Calculated properties

According to LDA, NiAgIn₂ in P2₁/m, No. 11 has a D(E) averaged from about 0.2 eV below to about 0.2 eV above E_F of 0.453 states/eV per atom. According to PBEsol, ZrMnGe in I4/mmm, No. 139 (ε = +2.25% along [001], all other strain components zero) has a D(E) averaged from about 0.2 eV below to about 0.2 eV above E_F of 0.729 states/eV per atom, a spin polarization around the Fermi energy of 20.35 %, a highest spin magnetic moment among all atomic sites of 2.023 Bohr magnetons, a magnetocrystalline anisotropy per atom (positive favours an easy axis over an easy plane) of 0.128 meV atom⁻¹, a K_u of 1.259 MJ/m³ and an orbital contribution to the magnetic moment of the most magnetic element of 0.014 Bohr magnetons.